Relaxed structures from a DFT study of TaCl5 adsorbed on Ge(100)-(2×1), with one OH and one H on each dimer, and every OH on the same side of the row

They can include metastable forms and reference structures, such as a clean host or a free molecule. Learned potentials proposed many of the starting structures, and made any amorphous part.

A slab (Cl5Ge56H24O4Ta), relaxed in r2SCAN+rVV10 with the first 32 atoms held:
90
Lattice="11.3135 0 0 0 11.3135 0 0 0 32" pbc="T T F"
H 3.679 0.85 5.012
H 9.329 0.845 5
H 4.81 1.982 5.005
H 10.466 1.981 5.005
H 0.845 3.673 5
H 6.507 3.678 5.011
H 1.98 4.81 5.005
H 7.639 4.811 5.005
H 3.673 6.502 5
H 9.335 6.507 5.012
H 4.809 7.638 5.005
H 10.467 7.639 5.005
H 0.85 9.335 5.012
H 6.502 9.33 5
H 1.982 10.467 5.005
H 7.637 10.466 5.005
Ge 2.828 0 5.94
Ge 8.485 0 5.94
Ge 0 2.828 5.94
Ge 5.657 2.828 5.94
Ge 2.828 5.657 5.94
Ge 8.485 5.657 5.94
Ge 0 8.485 5.94
Ge 5.657 8.485 5.94
Ge 1.414 1.414 7.354
Ge 7.071 1.414 7.354
Ge 4.243 4.243 7.354
Ge 9.899 4.243 7.354
Ge 1.414 7.071 7.354
Ge 7.071 7.071 7.354
Ge 4.243 9.899 7.354
Ge 9.899 9.899 7.354
Ge 11.287 0.022 8.761
Ge 8.49 2.81 8.762
Ge 2.81 2.851 8.759
Ge 0.022 5.651 8.762
Ge 5.635 5.673 8.765
Ge 2.846 8.452 8.755
Ge 8.467 8.507 8.763
Ge 5.692 11.293 8.754
Ge 4.269 1.426 10.075
Ge 7.06 4.24 10.111
Ge 9.911 7.091 10.106
Ge 1.399 9.876 10.076
Ge 9.878 1.411 10.247
Ge 1.422 4.259 10.243
Ge 4.233 7.058 10.253
Ge 7.079 9.903 10.255
Ge 8.515 5.644 11.448
Ge 2.879 11.262 11.38
Ge 5.624 2.848 11.505
Ge 11.309 8.508 11.51
Ge 8.476 0.008 11.738
Ge 11.292 2.854 11.661
Ge 2.809 5.668 11.738
Ge 5.659 8.474 11.685
Ge 1.489 1.314 12.826
Ge 6.982 1.5 13.035
Ge 9.838 4.316 13.028
Ge 7.166 7.003 12.958
Ge 4.176 9.946 12.992
Ge 4.288 4.218 13.102
Ge 1.323 7.147 13.053
Ge 9.957 9.856 13.09
Ge 3.346 2.194 14.117
Ge 6.271 5.124 14.23
Ge 0.639 10.815 14.197
Ge 5.148 0.461 14.284
Ge 8 3.326 14.303
Ge 10.79 6.167 14.318
Ge 9.003 7.938 14.284
Ge 2.341 8.985 14.287
H 5.428 0.112 15.747
Cl 3.031 5.635 15.688
O 0.6 0.381 15.822
O 2.379 2.352 15.822
H 8.363 2.992 15.753
H 11.142 5.79 15.76
H 2.692 8.714 15.751
O 5.993 5.754 15.884
O 8.529 8.492 15.917
H 1.748 1.588 16.001
H 7.931 7.875 16.357
H 3.008 2.546 16.558
H 0.304 11.154 16.563
Cl 5.063 3.111 16.82
Ta 4.84 5.568 17.356
Cl 4.606 7.841 17.727
Cl 3.173 4.881 18.86
Cl 6.554 5.344 18.884

A slab (Cl5Ge56H24O4Ta), relaxed in r2SCAN+rVV10 with the first 32 atoms held:
90
Lattice="11.3135 0 0 0 11.3135 0 0 0 32" pbc="T T F"
H 3.679 0.85 5.012
H 9.329 0.845 5
H 4.81 1.982 5.005
H 10.466 1.981 5.005
H 0.845 3.673 5
H 6.507 3.678 5.011
H 1.98 4.81 5.005
H 7.639 4.811 5.005
H 3.673 6.502 5
H 9.335 6.507 5.012
H 4.809 7.638 5.005
H 10.467 7.639 5.005
H 0.85 9.335 5.012
H 6.502 9.33 5
H 1.982 10.467 5.005
H 7.637 10.466 5.005
Ge 2.828 0 5.94
Ge 8.485 0 5.94
Ge 0 2.828 5.94
Ge 5.657 2.828 5.94
Ge 2.828 5.657 5.94
Ge 8.485 5.657 5.94
Ge 0 8.485 5.94
Ge 5.657 8.485 5.94
Ge 1.414 1.414 7.354
Ge 7.071 1.414 7.354
Ge 4.243 4.243 7.354
Ge 9.899 4.243 7.354
Ge 1.414 7.071 7.354
Ge 7.071 7.071 7.354
Ge 4.243 9.899 7.354
Ge 9.899 9.899 7.354
Ge 11.296 0.023 8.764
Ge 2.802 2.85 8.761
Ge 8.519 2.815 8.757
Ge 0.006 5.633 8.759
Ge 5.638 5.682 8.762
Ge 2.855 8.478 8.761
Ge 8.461 8.502 8.764
Ge 5.671 11.278 8.755
Ge 4.224 1.388 10.078
Ge 7.101 4.265 10.084
Ge 9.886 7.061 10.102
Ge 1.431 9.918 10.101
Ge 1.394 4.238 10.247
Ge 4.251 7.087 10.25
Ge 9.908 1.423 10.252
Ge 7.055 9.884 10.253
Ge 5.713 2.772 11.371
Ge 0.041 8.453 11.424
Ge 2.814 0.026 11.518
Ge 8.458 5.689 11.523
Ge 11.304 2.84 11.742
Ge 2.808 5.676 11.664
Ge 8.485 11.304 11.671
Ge 5.643 8.49 11.752
Ge 4.329 4.135 12.812
Ge 9.994 9.812 12.9
Ge 7.011 1.465 12.989
Ge 9.816 4.334 13.045
Ge 1.351 7.14 13.028
Ge 1.456 1.366 13.108
Ge 7.128 7.047 13.135
Ge 4.145 9.973 13.053
Ge 6.161 5.02 14.143
Ge 3.457 2.337 14.193
Ge 5.169 0.506 14.279
Ge 7.974 3.299 14.283
Ge 10.813 6.176 14.307
Ge 9.102 8.015 14.277
Ge 2.287 9.003 14.309
Ge 0.478 10.745 14.265
H 5.534 0.209 15.74
H 8.262 2.936 15.743
H 11.203 5.821 15.748
O 3.394 3.261 15.782
O 5.283 5.145 15.813
H 2.619 8.632 15.758
H 4.556 4.453 15.875
O 8.988 8.863 15.858
O 11.204 11.151 15.902
Cl 5.608 8.156 16.021
H 10.507 10.525 16.154
H 8.597 8.291 16.534
H 3.209 2.736 16.569
Cl 7.904 5.984 16.944
Ta 5.597 6.315 17.521
Cl 3.291 6.447 17.678
Cl 5.623 4.311 18.693
Cl 6.084 7.621 19.331

A slab (Cl5Ge56H24O4Ta), relaxed in r2SCAN+rVV10 with the first 32 atoms held:
90
Lattice="11.3135 0 0 0 11.3135 0 0 0 32" pbc="T T F"
H 3.679 0.85 5.012
H 9.329 0.845 5
H 4.81 1.982 5.005
H 10.466 1.981 5.005
H 0.845 3.673 5
H 6.507 3.678 5.011
H 1.98 4.81 5.005
H 7.639 4.811 5.005
H 3.673 6.502 5
H 9.335 6.507 5.012
H 4.809 7.638 5.005
H 10.467 7.639 5.005
H 0.85 9.335 5.012
H 6.502 9.33 5
H 1.982 10.467 5.005
H 7.637 10.466 5.005
Ge 2.828 0 5.94
Ge 8.485 0 5.94
Ge 0 2.828 5.94
Ge 5.657 2.828 5.94
Ge 2.828 5.657 5.94
Ge 8.485 5.657 5.94
Ge 0 8.485 5.94
Ge 5.657 8.485 5.94
Ge 1.414 1.414 7.354
Ge 7.071 1.414 7.354
Ge 4.243 4.243 7.354
Ge 9.899 4.243 7.354
Ge 1.414 7.071 7.354
Ge 7.071 7.071 7.354
Ge 4.243 9.899 7.354
Ge 9.899 9.899 7.354
Ge 11.292 0.019 8.766
Ge 8.506 2.801 8.754
Ge 2.807 2.852 8.76
Ge 0.019 5.646 8.761
Ge 5.633 5.678 8.763
Ge 2.841 8.464 8.761
Ge 8.468 8.506 8.763
Ge 5.687 11.29 8.754
Ge 4.257 1.415 10.073
Ge 7.069 4.229 10.079
Ge 9.903 7.08 10.106
Ge 1.407 9.895 10.104
Ge 1.41 4.252 10.246
Ge 9.895 1.414 10.254
Ge 4.231 7.071 10.252
Ge 7.081 9.902 10.252
Ge 8.498 5.625 11.438
Ge 2.862 11.302 11.432
Ge 5.666 2.818 11.455
Ge 11.303 8.496 11.506
Ge 8.478 0.012 11.726
Ge 11.304 2.843 11.697
Ge 2.813 5.66 11.717
Ge 5.655 8.49 11.69
Ge 1.519 1.363 12.936
Ge 7.133 6.969 12.945
Ge 6.993 1.495 13.03
Ge 4.32 4.17 12.986
Ge 9.817 4.313 13.032
Ge 4.193 9.978 13.008
Ge 1.331 7.144 13.051
Ge 9.98 9.882 13.075
Ge 3.374 2.296 14.233
Ge 9.011 7.921 14.177
Ge 0.649 10.808 14.219
Ge 5.147 0.511 14.293
Ge 7.962 3.345 14.301
Ge 6.184 5.128 14.253
Ge 10.796 6.153 14.329
Ge 2.361 8.987 14.281
H 5.512 0.138 15.736
H 8.336 2.972 15.741
H 2.725 8.671 15.736
H 11.109 5.799 15.784
O 0.434 0.199 15.889
O 2.928 2.891 15.866
O 5.701 5.706 15.873
Cl 7.879 8.366 16.078
H 10.12 0.092 16.345
H 2.319 2.286 16.306
H 5.115 5.08 16.315
H 0.587 10.791 16.527
O 9.308 11.096 16.817
Cl 11.073 8.77 17.148
Ta 9.057 9.763 18.099
Cl 6.856 10.332 18.454
Cl 8.842 7.713 19.212
Cl 10.041 10.855 19.822

A slab (Ge56H24O4), relaxed in r2SCAN+rVV10 with the first 32 atoms held:
84
Lattice="11.3135 0 0 0 11.3135 0 0 0 28" pbc="T T F"
H 3.679 0.85 5.012
H 9.329 0.845 5
H 4.81 1.982 5.005
H 10.466 1.981 5.005
H 0.845 3.673 5
H 6.507 3.678 5.011
H 1.98 4.81 5.005
H 7.639 4.811 5.005
H 3.673 6.502 5
H 9.335 6.507 5.012
H 4.809 7.638 5.005
H 10.467 7.639 5.005
H 0.85 9.335 5.012
H 6.502 9.33 5
H 1.982 10.467 5.005
H 7.637 10.466 5.005
Ge 2.828 0 5.94
Ge 8.485 0 5.94
Ge 0 2.828 5.94
Ge 5.657 2.828 5.94
Ge 2.828 5.657 5.94
Ge 8.485 5.657 5.94
Ge 0 8.485 5.94
Ge 5.657 8.485 5.94
Ge 1.414 1.414 7.354
Ge 7.071 1.414 7.354
Ge 4.243 4.243 7.354
Ge 9.899 4.243 7.354
Ge 1.414 7.071 7.354
Ge 7.071 7.071 7.354
Ge 4.243 9.899 7.354
Ge 9.899 9.899 7.354
Ge 11.286 0.021 8.759
Ge 8.488 2.8 8.761
Ge 2.811 2.852 8.761
Ge 0.03 5.651 8.761
Ge 5.631 5.675 8.762
Ge 2.839 8.451 8.758
Ge 8.469 8.506 8.762
Ge 5.69 11.307 8.761
Ge 4.277 1.45 10.098
Ge 7.052 4.23 10.099
Ge 9.913 7.084 10.099
Ge 1.385 9.872 10.085
Ge 9.88 1.403 10.247
Ge 1.429 4.258 10.245
Ge 7.083 9.91 10.246
Ge 4.226 7.058 10.25
Ge 8.526 5.612 11.412
Ge 2.888 11.256 11.371
Ge 11.279 8.513 11.529
Ge 5.629 2.877 11.554
Ge 8.48 0.001 11.745
Ge 11.289 2.854 11.654
Ge 5.678 8.464 11.659
Ge 2.832 5.649 11.75
Ge 1.485 1.305 12.811
Ge 7.151 6.943 12.878
Ge 7.02 1.522 13.044
Ge 9.825 4.298 13.023
Ge 1.314 7.13 13.027
Ge 4.193 9.931 12.975
Ge 4.37 4.303 13.2
Ge 9.914 9.83 13.151
Ge 3.371 2.208 14.042
Ge 5.164 0.467 14.24
Ge 0.637 10.798 14.178
Ge 7.977 3.366 14.332
Ge 10.768 6.169 14.29
Ge 8.909 7.873 14.289
Ge 2.349 8.97 14.257
Ge 6.329 5.294 14.5
H 5.391 0.169 15.733
H 8.461 2.91 15.72
H 11.155 5.774 15.725
H 2.707 8.68 15.723
O 0.632 0.383 15.813
O 2.445 2.229 15.885
O 8.239 8.113 15.914
H 1.742 1.488 15.953
O 6.286 6.038 16.01
H 7.535 7.424 16.051
H 3.037 2.169 16.645
H 0.315 11.177 16.56
